Computed values

## SiGe (F-43m) with a substitutional zinc concentration of 1.5×10²¹ cm⁻³ (6.25% of the germanium sublattice), ordered alloy supercell, periodic charge-neutral doping, pristine r2SCAN lattice constants, SOC not included
HSE06 on r2SCAN geometries results
remark: this method missed its lab check
rigid-band m*_opt of the dopant-free host at matched hole concentration: 0.388 mₑ
unscreened plasma frequency ħω_p (rigid-band model of the undoped host, same hole density): 3.23 eV

## SiGe (F-43m) with Be on 6.25% of the Si sites (1.5×10²¹ cm⁻³), ordered alloy, periodic array of neutral dopants, at the undoped r2SCAN lattice, no spin-orbit coupling
LAK on r2SCAN geometries results
remark: the same calculation in HSE06 missed its lab check
rigid-band m*_opt of the dopant-free host at matched hole concentration: 0.405 mₑ
unscreened plasma frequency ħω_p (rigid-band model of the undoped host, same hole density): 3.16 eV

## tin-doped cubic BN (space group F-43m), 3.12% B-site substitution, 2.7×10²¹ cm⁻³, periodic dopants in charge state q = 0, undoped lattice parameters from r2SCAN, w/o SOC
TASK on r2SCAN geometries results
remark: the same calculation in HSE06 missed its lab check
optical mass for the same number of electrons added to the frozen bands of the undoped host: 0.420 mₑ
unscreened Drude plasma frequency of the pure host with equivalent rigid-band electron doping: 2.95 eV

## InAlP2 (P-4m2) with Si on 12.5% of the In sites (1.4×10²¹ cm⁻³), ordered alloy, periodic array of neutral dopants, at the undoped r2SCAN lattice, no spin-orbit coupling
HSE06 on r2SCAN geometries results
remark: this method missed its lab check
optical mass for the same number of electrons added to the frozen bands of the undoped host: 0.438 mₑ
unscreened Drude plasma frequency of the pure host with equivalent rigid-band electron doping: 2.07 eV

## AlP (F-43m) with a substitutional sulfur concentration of 1.5×10²¹ cm⁻³ (6.25% of the phosphorus sublattice), periodic dopants in charge state q = 0, undoped lattice parameters from r2SCAN, w/o SOC
HSE06 on r2SCAN geometries results
remark: this method missed its lab check
optical mass for the same number of electrons added to the frozen bands of the undoped host: 0.444 mₑ
unscreened Drude plasma frequency of the pure host with equivalent rigid-band electron doping: 2.17 eV

## 2H-stacked WS2 (P63/mmc) in which vanadium substitutes for 3.12% of the tungsten atoms (impurity density 5.7×10²⁰ cm⁻³), bulk layered host at its undoped r2SCAN+rVV10 lattice constants, regularly spaced neutral dopants, without spin-orbit effects
HSE06 on r2SCAN+rVV10 geometries results
remark: this method missed its lab check
rigid-band m*_opt of the dopant-free host at matched hole concentration: 0.715 mₑ
unscreened plasma frequency ħω_p (rigid-band model of the undoped host, same hole density): 1.05 eV

## 2H-stacked MoSe2 (P63/mmc) in which antimony substitutes for 2.08% of the selenium atoms (impurity density 6.7×10²⁰ cm⁻³), bulk layered host at its undoped r2SCAN+rVV10 lattice constants, regularly spaced neutral dopants, without spin-orbit effects
r2SCAN on r2SCAN+rVV10 geometries results
remark: the same calculation in HSE06 missed its lab check
rigid-band m*_opt of the dopant-free host at matched hole concentration: 1.00 mₑ
unscreened plasma frequency ħω_p (rigid-band model of the undoped host, same hole density): 0.963 eV